Computed values

ScGaNb₂O₈ (P1̄) by hybrid DFT (HSE06) -> calculated energy gap 4.88 eV
LiNb3O8 (Cm), Mg substituting for Li, 1 in 4 by DFT (LDA) (remark: doubtful) -> net magnetic moment of the simulation cell (spin only) 0.012 μB, maximum local spin moment 0.003 μB